Calculated properties

Be2Sn2P3As in C2, +2.4% (001) biaxial strain / hybrid DFT (HSE06) / calculated bandgap energy: 1.40 eV
rhombohedral KNbO3, -1% (0001) biaxial strain / DFT (r2SCAN) / calculated bandgap energy: 2.67 eV
CdY2SiO6 in R-3 / DFT (r2SCAN) / calculated bandgap energy: 4.26 eV
BaGe3Si in I4mm / MS0 / calculated bandgap energy: 0.00 eV
MgYZn2Pb in I-4m2 / HSEsol / calculated bandgap energy: 0.00 eV
FeN2 in Pnnm / PBEsol+SOC / calculated bandgap energy: 0.00 eV
SiSbSe3 in R-3 / HISS+SOC / calculated bandgap energy: 0.89 eV
NaBaOH in P4/nmm / DFT (r2SCAN) / calculated bandgap energy: 2.57 eV